LDA predicts that As substituting for Ge in Mg4Ir2GeSi (space group P-6m2) (1 in 4) has a near-Fermi-level density of states (DOS, window half-width ≈ 0.4 eV) of 0.236 states/eV per atom. optPBE-vdW predicts that CrMnAs (space group P4/nmm, tetragonal) has a near-Fermi-level density of states (DOS, window half-width ≈ 0.4 eV) of 0.911 states/eV per atom and a largest single-site spin moment (m_max) of 2.654 μB. Experimentally, CrMnAs (Cu2Sb type, P4/nmm) has an ordered moment of 3.14 μB (for Mn, M(II) site, mainly Mn).